Simulation summary

When YNiSn in Pnma is calculated with DFT-r2SCAN, the closest Ni–Sn contact distance is 2.58 angstrom and the closest Y–Ni contact distance is 3.02 angstrom.
When HfTeSe4 in P2/m is calculated with r²SCAN+rVV10, the closest Hf–Se contact distance is 2.68 angstrom and the closest Te–Se contact distance is 2.78 angstrom.
When α-VO(TeO₃) in P2₁/c is calculated with r²SCAN+U, the closest V–O contact distance is 1.69 angstrom and the closest Te–O contact distance is 1.90 angstrom.
We ran DFT-r2SCAN on GeNb₃O₆ in P6₃/mcm and found that its closest Nb–O contact distance is 2.08 angstrom and its closest Ge–O contact distance is 2.39 angstrom.
We ran DFT-r2SCAN on LaPtGa in Pnma and found that its closest Pt–Ga contact distance is 2.68 angstrom and its closest La–Pt contact distance is 2.99 angstrom.
We ran DFT-r2SCAN on Ba₅LaO₆ in C2/m and found that its closest La–O contact distance is 2.50 angstrom and its closest Ba–O contact distance is 2.71 angstrom.
We ran DFT-r2SCAN on Zn(BF₄)F in C2/c and found that its closest B–F contact distance is 1.40 angstrom and its closest Zn–F contact distance is 1.88 angstrom.
We ran r²SCAN+rVV10 on C₁₄H₁₀MnN₆Ni in C2/m and found that its closest C–H contact distance is 1.08 angstrom, its closest C–N contact distance is 1.16 angstrom, its closest Ni–C contact distance is 1.83 angstrom and its closest Mn–N contact distance is 2.18 angstrom.
We ran r²SCAN+rVV10 on BiAuCl4 in C2/c and found that its closest Au–Cl contact distance is 2.28 angstrom and its closest Bi–Cl contact distance is 2.70 angstrom.
We ran DFT-r2SCAN on LaFe₂AsN in Cmcm and found that its closest Fe–N contact distance is 1.92 angstrom, its closest Fe–As contact distance is 2.45 angstrom and its closest La–N contact distance is 2.67 angstrom.
When BiZrO₄ in P1̄ is calculated with DFT-r2SCAN, the closest Zr–O contact distance is 2.05 angstrom and the closest Bi–O contact distance is 2.07 angstrom.
When Sr₆GeO₈ in Fm3̄m is calculated with DFT-r2SCAN, the closest Ge–O contact distance is 2.00 angstrom and the closest Sr–O contact distance is 2.50 angstrom.
We ran DFT-r2SCAN on Cu₂Sc₂O₅ in Pna2₁ and found that its closest Cu–O contact distance is 1.92 angstrom and its closest Sc–O contact distance is 2.07 angstrom.
When Mo₃SeBr₇ in P3m1 is calculated with r²SCAN+U+rVV10, the closest Mo–Se contact distance is 2.59 angstrom and the closest Mo–Br contact distance is 2.63 angstrom.
When Ta₃B₂ in P4/mbm is calculated with DFT-r2SCAN, the nearest-neighbour B–B distance is 1.90 angstrom and the closest Ta–B contact distance is 2.45 angstrom.
We ran DFT-r2SCAN on pyrochlore La₂Ir₂O₇ and found that its closest Ir–O contact distance is 2.03 angstrom and its closest La–O contact distance is 2.27 angstrom.
When low-temperature rhombohedral GaMo₄S₈ is calculated with DFT-r2SCAN, the closest Ga–S contact distance is 2.29 angstrom and the closest Mo–S contact distance is 2.33 angstrom.
We ran DFT-r2SCAN on α-LaS₂ in P2₁/c and found that its nearest-neighbour S–S distance is 2.12 angstrom and its closest La–S contact distance is 2.89 angstrom.
We ran r²SCAN+rVV10 on PdTeSe₄ in C2/m and found that its closest Pd–Se contact distance is 2.54 angstrom and its closest Te–Se contact distance is 2.79 angstrom.
When Ruddlesden-Popper Ba2SnO4 in I4/mmm is calculated with DFT-r2SCAN, the closest Sn–O contact distance is 2.07 angstrom and the closest Ba–O contact distance is 2.65 angstrom.
When double perovskite Ca₂FeReO₆ is calculated with DFT-r2SCAN, the closest Re–O contact distance is 1.93 angstrom, the closest Fe–O contact distance is 2.02 angstrom and the closest Ca–O contact distance is 2.33 angstrom.
When Sr₇Ir₄O₁₉ in P1̄ is calculated with DFT-r2SCAN, the closest Ir–O contact distance is 1.86 angstrom and the closest Sr–O contact distance is 2.45 angstrom.
When HP2-SiS₂ is calculated with DFT-r2SCAN, the closest Si–S contact distance is 2.13 angstrom.
We ran DFT-r2SCAN on CuPS₃ in P4₂/mnm and found that its closest P–S contact distance is 2.02 angstrom and its closest Cu–S contact distance is 2.28 angstrom.